DFT results

Compound	Symmetry	Case	Method	Remark	Result
Rh0.25Sb1.75Se3	#1	chemically disordered alloy	r2SCAN+rVV10	The cell didn't keep the structure that is given, since its atoms moved up to 1.3 Å from their sites, so its values are those of a distorted form	average volume per atom 27.3 Å³/atom
hexagonal ZnS	#186	neutral zinc vacancy, zinc-rich environment, lattice site 2b: x/a = 1/3, y/b = 2/3, z/c = 0.06	r2SCAN	-	energy of formation with atoms fixed at their unrelaxed positions 4.80 eV
rhombohedral NaNdSe2 (0001)	#166	outermost layer half a plane of Na, subsurface Se	r2SCAN+rVV10	-	outward relaxation of surface Na atoms relative to the slab center -0.44 Å
orthorhombic Ba2AsSe3Br	#62	nitrogen replacing selenium, on the 8d position, fractional coordinates 0.21, 0.0, 0.42	r2SCAN+rVV10 with HSE06 band edges	-	emission FWHM at room temperature for electron capture in charge state 0 0.38 eV